We ran DFT (r2SCAN) on Fe6Zn2Al in C2/m and found that its density of states at the Fermi energy is 0.52 per eV per atom. We ran DFT (r2SCAN) on ScMgPtAg in F-43m and found that its density of states at the Fermi energy is 0.54 per eV per atom. When FePd4Cu5 in P4/mmm is calculated with DFT (r2SCAN), the density of states at the Fermi energy is 0.37 per eV per atom. We ran DFT (r2SCAN) on Pd9Al2Sn in P4/mmm and found that its density of states at the Fermi energy is 0.71 per eV per atom. We ran DFT (r2SCAN) on HfFeB2 in Pnma and found that its density of states at the Fermi energy is 0.30 per eV per atom. We ran DFT (r2SCAN) on Ta4CuGaC2 in P-6m2 and found that its density of states at the Fermi energy is 0.40 per eV per atom. We ran DFT (r2SCAN) on MnNi5 in Cmmm and found that its density of states at the Fermi energy is 0.63 per eV per atom. When LaNiIrGe2 in I-4m2 is calculated with DFT (r2SCAN), the density of states at the Fermi energy is 0.41 per eV per atom.